cubic Ba<sub>6</sub>N<sub>2</sub>BiAs (Fm-3m); DFT-PBEsol (remark: doubtful: the cell and its end members may not have kept one structure); enthalpy of mixing ΔH<sub>mix</sub> from the Pm-3m end members Ba<sub>3</sub>NBi and Ba<sub>3</sub>NAs 5.292 meV per atom